Computed values

With DFT (PBEsol), we obtain for In2Ga5P4As3 [Cm] a directionally averaged hole effective mass (harmonic mean) of 0.129 m_0.

With DFT (PBEsol), we obtain for CaSr₂BN₃ [P4/mmm] (remark: doubtful) a directionally averaged hole effective mass (harmonic mean) of 0.620 m_0.

Calculations on NaLiNb2S4 [P-3m1] with r2SCAN meta-GGA yield a directionally averaged hole effective mass (harmonic mean) of 0.590 m_0.

Calculations on GaSrSb [P3m1] with r2SCAN meta-GGA yield a directionally averaged hole effective mass (harmonic mean) of 0.261 m_0.

With DFT (PBEsol), we obtain for SnSrNa₂Te₄ [I-42m] (remark: doubtful: the gap is so narrow that the bands may be inverted) a directionally averaged hole effective mass (harmonic mean) of 0.497 m_0.

Calculations on SnCdNaCsS₄ [I-4] with SCAN yield a directionally averaged hole effective mass (harmonic mean) of 1.108 m_0.

Calculations on PbZr₃Sr₄O₁₂ [Im-3m] with BEEF-vdW (remark: doubtful) yield a directionally averaged hole effective mass (harmonic mean) of 1.368 m_0.

Calculations on SrAg2SiS4 [I222] with r2SCAN meta-GGA yield a directionally averaged hole effective mass (harmonic mean) of 0.426 m_0.

With DFT (PBEsol), we obtain for InNaSeTe [I2₁2₁2₁] a directionally averaged hole effective mass (harmonic mean) of 0.412 m_0, a VRH shear modulus G of 5.69 GPa, an E_VRH of 15.60 GPa, a Poisson's ratio (Voigt–Reuss–Hill average) of 0.371 and a polycrystalline longitudinal sound velocity of 2.538 km s⁻¹.

With r2SCAN meta-GGA, we obtain for Ba2Cu2HfSe3S2 [C2/m] a directionally averaged hole effective mass (harmonic mean) of 0.548 m_0, a maximum zone-centre phonon frequency ω_max of the modelled cell of 283.9 cm-1 and a ΔE_mix vs. C2/m Ba₂Cu₂HfS₅ and C2/m Ba₂Cu₂HfSe₅ of 6.277 meV per atom.

With MGGAC, we obtain for CdZnN₁₂ [P1] (remark: doubtful) a directionally averaged hole effective mass (harmonic mean) of 3.033 m_0.

With HSE06 hybrid DFT, we obtain for AlGaCaS₄ [Cmcm] (remark: doubtful) a directionally averaged hole effective mass (harmonic mean) of 1.346 m_0.

Calculations on Mg₄S₃O₅ [R3] with BLYP (remark: doubtful) yield a directionally averaged hole effective mass (harmonic mean) of 2.344 m_0.

With r2SCAN meta-GGA, we obtain for Ga₂Cd₄AgNaSe₈ [Pm] a directionally averaged hole effective mass (harmonic mean) of 0.369 m_0, a maximum zone-centre phonon frequency ω_max of the modelled cell of 256.7 cm-1 and a ΔE_mix vs. Pmn21 AgCd₂GaSe₄ and Pmn21 NaCd₂GaSe₄ of 2.026 meV per atom.

Calculations on LiYSrSe₃ [Cmcm] with r2SCAN meta-GGA yield a directionally averaged hole effective mass (harmonic mean) of 0.532 m_0.

Calculations on Li3TaSe3S [Cm] with r2SCAN meta-GGA yield a directionally averaged hole effective mass (harmonic mean) of 1.394 m_0.